Crystal	Symmetry	System	Theory	Remark	Result
2×1-reconstructed Ge(100) with both atoms of each dimer terminated by one H apiece	-	reaction Ge-H* + GeCl4 → Ge-Cl* + GeHCl3, in-plane cell area 1.28 nm²	rev-vdW-DF2//r²SCAN+rVV10	r2SCAN+rVV10 missed its lab check on barriers	Ea from the adsorbed state 0.96 eV; transition-state energy referenced to the reactants at infinite separation 0.65 eV
otherwise H-covered 3C-SiC(001)-2×1	-	band of the C-C stretch of CH bonded to C and Si (one mode per cell) at the reacting site after the step C2H2(g) → C2H2* (at the two atoms of one dimer (bare Si and bare Si)), 1.5 nm² per periodic cell	PBEsol	not checked against measurements; the product may have lower forms; rough, from few k-points	absolute IR intensity A per cell (E ∥ surface, both directions summed) 0.0 km/mol
monoclinic HfO2	P21/c	hafnium-site ruthenium	DD-RSH-CAM	-	d_min(Ru–O), q = -1 1.98 Å; Ru displacement from the ideal lattice site, charge state -1 0.23 Å; d_min(Ru–O), q = -2 2.03 Å; Ru displacement from the ideal lattice site, charge state -2 0.31 Å; d_min(Ru–O), q = -4 2.05 Å; Ru displacement from the ideal lattice site, charge state -4 0.53 Å
tetragonal YB2C2	P4/mbm	geometry optimized at the r²SCAN level	LAK	-	Sharvin conductance per unit area through the (001) plane 0.537 ×10¹⁵ S/m²; Sharvin conductance per unit area through the (100) plane 0.498 ×10¹⁵ S/m²; Sharvin conductance per unit area through the (110) plane 0.504 ×10¹⁵ S/m²; Sharvin conductance per unit area through the (101) plane 0.500 ×10¹⁵ S/m²; Sharvin conductance per unit area through the (111) plane 0.505 ×10¹⁵ S/m²
the gas-phase ion-pair formation e⁻ + SeH(SMe) → Se(SMe)⁺ + H⁻ + e⁻	-	-	ωB97M-V//ωB97X-D3(BJ)	not checked against measurements	0 K thermochemical threshold energy 10.50 eV
interstitial C at the (011) twin boundary in MnP-type NiSi	-	3.01 solute atoms per nm²	LAK + Landauer transport	the same calculation in r2SCAN missed its lab check on pure metals' clean boundaries; may not be converged	segregation-induced change in GB specific resistance 0.010 fΩ m²; resistance-area product 1.89 fΩ m²; mean electron reflection probability 51.5 %; G/A (Landauer) 0.2717 ×10¹⁵ S/m²
aqueous cleavage of the Zn-O bond of Zn(OH)(H2O)2-OSn(OH)3 (a cluster model of an oxide of In, Ga, Zn or Sn, such as IGZO or ITO) by HF with H3O⁺	-	reactants plus 3 explicit H2O, preformed etchant complex conc. 1 M, incoming group attaches to the metal first	ωB97M-V/SMD//B3LYP-D4	this method missed its lab check; the metal has fewer neighbors than in many solids, so may react far more easily than its film; the metal may hold too few waters; ωB97M-V's barriers on metals are below measured ones; forms with a further bridge, which can be much lower, were left out	ΔG‡(25 °C, largest rise from reactants or any earlier minimum) 18.0 kJ/mol; log10 of the Eyring rate constant per bond (s⁻¹) at 25 °C and 1 M preassociated etchant 9.6
F at the Σ9 (221)[1-10] symmetric tilt grain boundary in fcc Rh	-	solute coverage of 1.15 nm⁻²	PBEsol	the same calculation in r2SCAN missed its lab check	solute segregation energy from its most stable site in bulk Rh to the most favourable segregation site (negative for exothermic segregation) -1.27 eV
MgIr2	P63/mmc	r2SCAN structure	PBEsol + Boltzmann transport with a constant mean free path	the same calculation in r2SCAN missed its lab check	normal Hall coefficient at 295 K (low field along a, negative for n-type conduction) 2.60 ×10⁻¹⁰ m³/C; low-field ordinary Hall coefficient RH at 295 K for B ∥ c 2.31 ×10⁻¹⁰ m³/C; orientationally averaged weak-field ordinary Hall coefficient at 295 K 2.50 ×10⁻¹⁰ m³/C
a-InGaZnO (In:Ga:Zn = 1:2:1)	-	In atom (bonded to 6 O at 2.06 to 2.61 Å), defect-free, melt-quenched sample 4	r²SCAN	such values missed their lab check, which had only other elements; a learned potential made the glass	QCC C_Q for In-115 -206 MHz; ηQ 0.74
splitting of SiH2SiH2* into 2 SiH2* on the IrSi(011) slab terminated by Si atoms (axes ordered b < a < c)	-	-	harmonic transition-state theory on optB88-vdW//rev-vdW-DF2	the same calculation in rev-vdW-DF2 missed its lab check on barriers	log10 of the reverse rate coefficient in s⁻¹ per surface site at 300 °C, for unit coverages of the reacting species 0.9
orthorhombic Ru2Si	Pnma	unsupported (001) film with a thickness of 0.99 nm, made, atomic layers: 16, termination: Si on Ru (both surfaces), as-cut outer layer spacing: 0.24 Å, temperature: 300 K, current direction: [010], projection: atomic spheres	r²SCAN	-	proportion of the total ballistic conductance G_bal in atomic plane 1 from the top (a plane of silicon) 0.8 %; proportion of the total ballistic conductance G_bal in atomic plane 2 from the top (a plane of ruthenium) 10.3 %; proportion of the total ballistic conductance G_bal in atomic plane 3 from the top (a plane of ruthenium) 10.5 %; proportion of the total ballistic conductance G_bal in atomic plane 4 from the top (a plane of silicon) 0.7 %; proportion of the total ballistic conductance G_bal in atomic plane 5 from the top (a plane of ruthenium) 7.3 %; proportion of the total ballistic conductance G_bal in atomic plane 6 from the top (a plane of ruthenium) 10.0 %
SiH3Br(a) → SiH2Br(a) + H(a) step on the C49-TiSi2(021) slab terminated by Si (bulk cell with a < c < b)	-	-	r²SCAN+rVV10//rev-vdW-DF2	not checked against measurements	reaction energy with each species adsorbed separately -1.29 eV
non-crystalline InGaZnO4 formed by cooling at 270 kelvin per picosecond	-	O atom (bonded to 2 Ga and 1 Zn; 3.31 Å from the defect) at interstitial H (charge -1; as H on metal; nearest metals Zn at 1.6 Å, Zn at 1.8 Å, In at 2.7 Å, Zn at 3.2 Å and Zn at 3.6 Å)	LAK on r²SCAN geometries	such values missed their lab check; a learned potential made the glass; the structure isn't a minimum in HSE06; usually not the lowest form at this charge	¹⁷O quadrupolar coupling constant C_Q 4.55 MHz
monoclinic (P21/c) HfO2 where Y and Ti occupy 12.5% and 6.25% of the cation sites and compensating vacancies occupy 3.12% of the O sites	-	zero stress, one Hf26Y4Ti2O62 special quasirandom structure (SQS)	r²SCAN+rVV10	-	effective coordination number of oxygen 3.3; mean bond length of oxygen atoms 2.118 Å
gas-phase dissociative ionization e⁻ + WO2(OH)(OtBu) → WO2(OtBu)⁺ + OH + 2 e⁻	-	-	r²SCAN-D4//ωB97X-D3(BJ)	not checked against measurements	0 K thermochemical threshold energy 13.43 eV
β-Si3N4(0001) with surface group densities of 6.0 nm⁻² for NH2 and 6.0 nm⁻² for NH	-	etch step (*N)2SiF2 + HF(g) + iPrOH(g) → (*N)SiF3 + *NH + CH3(CH(CH3)(OH))(g) (HF breaking the Si-N back bond, with iPrOH as the proton's relay; once the site has reacted with 1 HF; the site also has a dative bond to *NH2), A_cell = 1.50 nm²	transition-state theory on HSE06-D3(BJ)//r²SCAN+rVV10	r2SCAN+rVV10 missed its lab check on barriers; a lower adsorbed state, with the proton already passed, may exist; a lower path may exist	log₁₀[k(25 °C)/s⁻¹] for reaction from the adsorbed complex -11.9; log₁₀[k(250 °C)/s⁻¹] for reaction from the adsorbed complex -1.4; log₁₀[k(600 °C)/s⁻¹] for reaction from the adsorbed complex 4.2
gaseous RuO3⁺	-	doublet, cation of: ruthenium trioxide	ωB97X-D3(BJ)	-	vibrational zero-point energy 0.250 eV
SiF4 on Si-terminated NbSi2(10-12)	-	-	optB88-vdW//rev-vdW-DF2	the same calculation in rev-vdW-DF2 missed its lab check	ΔE_ads (negative for stable adsorption) -0.30 eV; formation energy E_f with respect to gaseous HF, SiH4 and H2 -5.66 eV
aqueous cleavage of the Si-N bond of Si(OPO(OH)2)(OH)2-NHSiH3 (a cluster model of nitride in phosphoric acid) by OH⁻	-	explicit solvation by 3 further H2O, 1 mol dm⁻³ etchant, by an associative mechanism	PBE0-D3(BJ)/SMD//B3LYP-D4	this method missed its lab check; the change with temperature is unreliable; ωB97M-V's Si-N barriers are far below those from measured etch rates	log10 of the Eyring rate constant per bond (s⁻¹) at 80 °C and 1 M etchant 3.6
rutile SnO2	-	tin-site platinum, isotropic average, with 1e20 neutral defects per cm³	r²SCAN + T-matrix and Boltzmann transport	this method missed its lab check	lattice thermal conductivity at 300 K with defect scattering from the mass difference only 40.8 W/(m K); κ_lat at 300 K with the defect modeled as a pure force-constant perturbation 42.9 W/(m K)
gas-phase dissociation MoH5⁺ (rearranged) → MoH4⁺ (rearranged) + H	-	-	ωB97M-V//ωB97X-D3(BJ)	not checked against measurements	energy change on dissociation at 0 K 2.63 eV
the gas-phase dissociative ionization e⁻ + SnHEt → SnEt + H⁺ + 2 e⁻	-	-	B2GP-PLYP-D3(BJ)//ωB97X-D3(BJ)	not checked against measurements	0 K thermochemical threshold energy 16.09 eV
surface reaction cyclo[C(CC)CHCHCHCHCH](ads) → cyclo[C(CC)CCHCHCHCH](ads) + H(ads) on Ru(10-15)	-	-	optB88-vdW//rev-vdW-DF2	the same calculation in rev-vdW-DF2 missed its lab check	activation barrier relative to the adsorbed reactant 0.76 eV
bare molybdenum(110)	-	reaction AlEt3 → AlEt2* + Et* (AlEt3 = triethylaluminium) at a full inhibitor layer of butanethiol (bound by BuSH → C4H9S* + ½ H2; 5.9 per nm²), less one molecule per cell,, 10 Pa gas pressure, 1.54 nm² cell	transition-state theory on rev-vdW-DF2//r²SCAN+rVV10	not checked against measurements; from a constrained structure, not a true saddle; the inhibitors move aside, over an unknown barrier; the top may be a constrained point on the way into the layer; with estimated vibrations	log10[k(250 °C)/s⁻¹] for the adsorbed precursor state reacting -20.8
the reaction (Cp)* → cyclo[CCHCHCHCH]* + H* on Si-terminated TaSi2(10-12)	-	-	optB88-vdW//rev-vdW-DF2	not checked against measurements	reaction energy with each species adsorbed separately -0.26 eV
gaseous Mo(CO)(PMe3)	-	name: carbonyl(trimethylphosphine)molybdenum	PBE0-D3(BJ)//ωB97X-D3(BJ)	not checked against measurements; a ground state's spin is unsure	adiabatic EA 0.55 eV; first VDE of the corresponding monoanion 0.59 eV
a-InGaZnO (In:Ga:Zn = 2:2:1)	-	H atom (of a hydroxyl; nearest O at 0.990 and 1.69 Å; its O has Ga at 1.97 Å (which has 5 O), Ga at 1.99 Å (5 O), Zn at 2.37 Å (5 O)) at interstitial H (charge +1; as a hydroxyl; nearest metals Ga at 2.3 Å, Ga at 2.5 Å, Ga at 2.5 Å, In at 2.6 Å and Zn at 3.0 Å)	HSE06 on r²SCAN geometries	such values missed their lab check, which had only other elements; a learned potential made the glass	C_Q (e²qQ/h) of ²H 0.213 MHz; ηQ 0.03
amorphous Al2O3 surface bearing 7.2 OH groups per nm²	-	bis(tert-butylimido)bis(dimethylamido)molybdenum adsorbed on a full inhibitor layer of butylphosphonic acid (bound by BuPO3H2 + OH* → PC4H10O3* + H2O; 5.4 per nm²), less one molecule per cell,, 10 Pa gas pressure, 1.11 nm² cell	transition-state theory on rev-vdW-DF2//r²SCAN+rVV10	not checked against measurements; crowded by its periodic images; one patch of a glass that a learned potential made; the reference layer relaxed to a lower form; the slab has a lower form; with estimated vibrations	log10(equilibrium coverage) of the molecularly adsorbed species at 250 °C, as a fraction of sites and with reactions neglected -9.2
Sn–La pair (neutral atoms, isolated)	-	lowest of the calculated electronic states	scalar-relativistic r²SCAN	-	splitting between the two lowest-energy electron configurations found (R = 1.5 Å) 0.71 eV; splitting between the two lowest-energy electron configurations found (R = 1.6 Å) 0.01 eV; splitting between the two lowest-energy electron configurations found (R = 1.8 Å) 0.22 eV; splitting between the two lowest-energy electron configurations found (R = 2 Å) 0.45 eV; splitting between the two lowest-energy electron configurations found (R = 2.2 Å) 0.90 eV; splitting between the two lowest-energy electron configurations found (R = 2.4 Å) 0.53 eV
rutile TiO2 with 1 Sr for Ti and 2 F for O in 16 formula units	-	lowest arrangement found, stress-free, space group P1, the ideal rutile cell's axes a ≤ b	r²SCAN+rVV10	not checked against measurements; the rutile cell can't hold a distortion that may lower it	unit cell parameter a 4.628 Å; b lattice parameter 4.636 Å; lattice parameter c 3.009 Å; volume per f.u. 32.27 Å3; largest cell-angle deviation Δθ_max from 90° 0.8 °
amorphous WO3 slab with a surface OH density of 4.1 per nm², modeling the native oxide on tungsten	-	tetrakis(dimethylamido)hafnium adsorbed on a full inhibitor layer of trimethoxy(propyl)silane (bound by Si(nPr)(OMe)3 + H* → SiC5H13O2* + CH4O; 2.0 per nm²), less one molecule per cell,, in-plane cell area 1.46 nm²	r²SCAN+rVV10	not checked against measurements; one patch of a glass that a learned potential made	adsorption energy for molecular (undissociated) adsorption, negative if favorable -1.08 eV